{"formula": "tetragonal MoSi2", "sg": "I4/mmm", "case": "substitutional Pd impurity at the Si site", "xc": "LAK + defect scattering theory", "remark": "not checked against measurements; only the initial slope, as a whole at.% may add far less; may not be converged with the cell's size", "orientationally averaged specific residual resistivity (dilute limit) [μΩ cm per at.%]": 284}
{"formula": "NbSi2", "sg": "P6222", "case": "interstitial O", "xc": "PBEsol + defect scattering theory", "remark": "not checked against measurements", "orientationally averaged specific residual resistivity (dilute limit) [μΩ cm per at.%]": 37.9}
{"formula": "orthorhombic TiSi", "sg": "Pnma", "case": "substitutional B impurity at the Si site", "xc": "RPBE + defect scattering theory", "remark": "not checked against measurements; only the initial slope, as a whole at.% may add far less", "orientationally averaged specific residual resistivity (dilute limit) [μΩ cm per at.%]": 6.26}
{"formula": "Al2Lu", "sg": "Fd-3m", "case": "Lu on Al's site", "xc": "RPBE + defect scattering theory", "remark": "not checked against measurements", "residual resistivity per atomic percent in the dilute limit [μΩ cm per at.%]": 35.1}
{"formula": "cubic AlRu", "sg": "Pm-3m", "case": "substitutional Mn impurity at the Al site", "xc": "RPBE + defect scattering theory", "remark": "not checked against measurements", "residual resistivity per atomic percent in the dilute limit [μΩ cm per at.%]": 4.89}
{"formula": "hexagonal Ru", "sg": "P63/mmc", "case": "substitutional Ti atom", "xc": "LAK + defect scattering theory", "orientationally averaged specific residual resistivity (dilute limit) [μΩ cm per at.%]": 3.95}
{"formula": "orthorhombic NiSi", "sg": "Pnma", "case": "substitutional Al impurity at the Ni site", "xc": "PBEsol + defect scattering theory", "remark": "not checked against measurements", "orientationally averaged specific residual resistivity (dilute limit) [μΩ cm per at.%]": 16.2}
{"formula": "orthorhombic ScSi", "sg": "Cmcm", "case": "C interstitial", "xc": "LAK + defect scattering theory", "remark": "not checked against measurements", "orientationally averaged specific residual resistivity (dilute limit) [μΩ cm per at.%]": 35.7}